First-principles data

The etch step (*Si)(*SiH)Si(OH)2 + H2O(g) + NH3(g) → (*Si)Si(OH)3 + *SiH2 + NH3(g) (H2O breaking the Si-Si chain bond, with NH3 as the proton's relay; once the site has reacted with 1 H2O) on (110)-oriented silicon in which every top surface atom carries one H atom (in-plane cell area of 1.25 nm²) was studied in RPBE//r2SCAN+rVV10 (remark: r2SCAN+rVV10 missed its lab check on barriers; a higher saddle may lie on the way; other bonds change too; the saddle covers only a later part of the step; the saddle covers only part of the step), where its reverse barrier (from an intermediate) equals 1.25 eV.